Computed values

| Crystal | System | Method | Remark | Result |
|---|---|---|---|---|
| ML InSe/ML Al₂Te₃ vdW heterostructure (Al₂Te₃ in the polar α-In₂Se₃ phase) | 1×1 on 1×1 supercell, polar layer strained to match, on reversing its polarization from pointing away from InSe to pointing toward it | optB86b-vdW | not checked against measurements; rough, as the gap is nearly or fully closed; sensitive to the choice of valence shells | change in energy 0.38 meV/Å² |
| ML ZrSe₂/ML Al₂Se₃ vdW heterostructure (Al₂Se₃ in the polar α-In₂Se₃ phase) | 1×1 on 1×1 supercell, polar layer strained to match, on reversing its polarization from pointing away from ZrSe₂ to pointing toward it | HSE06-D3(BJ) on r2SCAN+rVV10 geometries | not checked against measurements | change in energy 0.95 meV/Å²; change in the electrostatic potential step (vacuum above minus below) 3.815 V |
| single-layer MoS₂ stacked on polar single-layer CuGaP₂Se₆ | 2×2 on 1×1 supercell, polar layer strained to match, on reversing its polarization from pointing away from MoS₂ to pointing toward it | rev-vdW-DF2 | not checked against measurements; sensitive to the choice of valence shells | change in energy -1.66 meV/Å² |